{"formula": "Hg2Mg2S3Te", "sg": "P4mm", "xc": "HSE06", "density of states within about 0.4 eV of the Fermi energy [states/eV per atom]": 0.109}
{"formula": "AuAl", "sg": "P4/nmm", "case": "neutral vacancy on the Au sublattice (V_{Au}), cell size N_atoms = 32", "xc": "HISS", "density of states within about 0.4 eV of the Fermi energy [states/eV per atom]": 0.217}
{"formula": "hafnium dodecaboride (HfB12)", "sg": "Fm-3m", "case": "Ga on the B site (Ga_{B}), x_Ga = 2.08%", "xc": "HSEsol", "density of states within about 0.4 eV of the Fermi energy [states/eV per atom]": 0.100}
{"formula": "Mg3Cu2Zn2P4", "sg": "P-3m1", "case": "S substituting for P (3-fold site), 1 in 12", "xc": "SOGGA", "density of states within about 0.4 eV of the Fermi energy [states/eV per atom]": 0.152}
{"formula": "La6Pd9Au3Si2Sb10", "sg": "C222", "case": "two dopants in close proximity", "xc": "HSE06", "density of states within about 0.4 eV of the Fermi energy [states/eV per atom]": 0.275}
{"formula": "Ti3WAl2", "sg": "P4/mmm", "case": "Re on the W site (Re_{W}), 1 out of 4", "xc": "MS1", "density of states within about 0.4 eV of the Fermi energy [states/eV per atom]": 0.643}
{"formula": "HfIr2In", "sg": "I4/mmm", "xc": "MS-PBEl", "density of states within about 0.4 eV of the Fermi energy [states/eV per atom]": 0.216}
{"formula": "Y5Ir3", "sg": "Cc", "xc": "r²SCAN+SOC", "density of states within about 0.4 eV of the Fermi energy [states/eV per atom]": 0.644}